DFT results

- barium tungstate (I4<sub>1</sub>/amd): r²SCAN polycrystalline shear modulus in the Voigt-Reuss-Hill approximation 13.40 GPa, Young's modulus (Voigt–Reuss–Hill average) 37.31 GPa, relative energy E<sub>rel</sub> (reference: I41/a structure) 42.69 meV per atom, isotropic Poisson ratio (VRH) 0.393, polycrystalline longitudinal elastic wave velocity v<sub>l</sub> 3.708 km s⁻¹
- InGaSSe2 (Cc): SevenNet-0+D3(BJ) (machine-learned potential) polycrystalline shear modulus in the Voigt-Reuss-Hill approximation 14.54 GPa, Young's modulus (Voigt–Reuss–Hill average) 38.04 GPa, Γ-point frequency of the computational cell's topmost phonon branch 357.5 cm⁻¹, mixing energy relative to Ga<sub>2</sub>SSe<sub>2</sub> and In<sub>2</sub>SSe<sub>2</sub> in the Imm2 structure 0.234 meV per atom, isotropic Poisson ratio (VRH) 0.308, polycrystalline longitudinal elastic wave velocity v<sub>l</sub> 3.261 km s⁻¹
- NiSc (Pm-3m): PET-OMAD-S (machine-learned potential) polycrystalline shear modulus in the Voigt-Reuss-Hill approximation 46.70 GPa, Young's modulus (Voigt–Reuss–Hill average) 122.8 GPa, stiffness matrix element C11 160.4 GPa, stiffness matrix element C12 85.93 GPa, stiffness matrix element C44 54.32 GPa, Γ-point frequency of the computational cell's topmost phonon branch 256.9 cm⁻¹
- Cs<sub>2</sub>SeI<sub>4</sub> (I4/mmm): GGA-PBEsol polycrystalline shear modulus in the Voigt-Reuss-Hill approximation 4.63 GPa, Young's modulus (Voigt–Reuss–Hill average) 11.59 GPa, stiffness matrix element C11 12.68 GPa, stiffness matrix element C12 4.21 GPa, stiffness matrix element C13 5.60 GPa
- CaMgNb2B8 (Immm): PET-OMat-S (machine-learned potential) polycrystalline shear modulus in the Voigt-Reuss-Hill approximation 161.5 GPa, Young's modulus (Voigt–Reuss–Hill average) 381.1 GPa, isotropic Poisson ratio (VRH) 0.180, polycrystalline longitudinal elastic wave velocity v<sub>l</sub> 9.454 km s⁻¹, isotropic aggregate V<sub>S</sub> 5.908 km s⁻¹, Debye temperature Θ<sub>D</sub> from the average sound velocity 897.4 K
- GaAl<sub>7</sub>N<sub>4</sub>As<sub>4</sub> (R3m): PET-OMAD-S (machine-learned potential) polycrystalline shear modulus in the Voigt-Reuss-Hill approximation 24.92 GPa, Young's modulus (Voigt–Reuss–Hill average) 69.04 GPa, stiffness matrix element C11 129.7 GPa, stiffness matrix element C12 78.20 GPa, stiffness matrix element C13 70.37 GPa, stiffness matrix element C33 226.2 GPa
- InAl3GaPAs4 (Cm): PET-OMAD-S (machine-learned potential) polycrystalline shear modulus in the Voigt-Reuss-Hill approximation 34.29 GPa, Young's modulus (Voigt–Reuss–Hill average) 87.74 GPa, Γ-point frequency of the computational cell's topmost phonon branch 408.1 cm⁻¹, mixing energy relative to InAl<sub>4</sub>PAs<sub>4</sub> and InGa<sub>4</sub>PAs<sub>4</sub> in the Cm structure -0.691 meV per atom, isotropic Poisson ratio (VRH) 0.280, empirical Vickers hardness estimate 5.178 GPa
- YNi<sub>2</sub>Zn<sub>4</sub> (I4/mmm): SevenNet-l3i5 (machine-learned potential) polycrystalline shear modulus in the Voigt-Reuss-Hill approximation 33.26 GPa, Young's modulus (Voigt–Reuss–Hill average) 89.82 GPa, stiffness matrix element C11 139.5 GPa, stiffness matrix element C12 92.63 GPa, stiffness matrix element C13 61.86 GPa, stiffness matrix element C33 190.1 GPa
- CuInSnTe<sub>4</sub> (I-4): GGA-PBEsol polycrystalline shear modulus in the Voigt-Reuss-Hill approximation 15.66 GPa, Young's modulus (Voigt–Reuss–Hill average) 39.23 GPa, stiffness matrix element C11 39.23 GPa, stiffness matrix element C12 17.15 GPa, stiffness matrix element C13 20.97 GPa, stiffness matrix element C33 41.83 GPa
- Ta<sub>5</sub>W<sub>3</sub> (Cmmm): EAM (force field) polycrystalline shear modulus in the Voigt-Reuss-Hill approximation 92.17 GPa, Young's modulus (Voigt–Reuss–Hill average) 243.9 GPa, isotropic Poisson ratio (VRH) 0.323, polycrystalline longitudinal elastic wave velocity v<sub>l</sub> 4.463 km s⁻¹, isotropic aggregate V<sub>S</sub> 2.281 km s⁻¹, Debye temperature Θ<sub>D</sub> from the average sound velocity 295.5 K
- TiIrPtAu (Pmmm): PET-OMat-S (machine-learned potential) polycrystalline shear modulus in the Voigt-Reuss-Hill approximation 98.56 GPa, Young's modulus (Voigt–Reuss–Hill average) 256.9 GPa, isotropic Poisson ratio (VRH) 0.304, polycrystalline longitudinal elastic wave velocity v<sub>l</sub> 4.555 km s⁻¹, isotropic aggregate V<sub>S</sub> 2.419 km s⁻¹, Debye temperature Θ<sub>D</sub> from the average sound velocity 322.2 K
- Cs<sub>4</sub>Br<sub>2</sub>IClF<sub>4</sub> (Amm2): PET-MAD-S 1.6 (machine-learned potential) polycrystalline shear modulus in the Voigt-Reuss-Hill approximation 7.19 GPa, Young's modulus (Voigt–Reuss–Hill average) 19.14 GPa, Γ-point frequency of the computational cell's topmost phonon branch 329.5 cm⁻¹, mixing energy relative to Cs<sub>2</sub>BrClF<sub>2</sub> and Cs<sub>2</sub>BrIF<sub>2</sub> in the I4mm structure 4.035 meV per atom, isotropic Poisson ratio (VRH) 0.330, polycrystalline longitudinal elastic wave velocity v<sub>l</sub> 2.634 km s⁻¹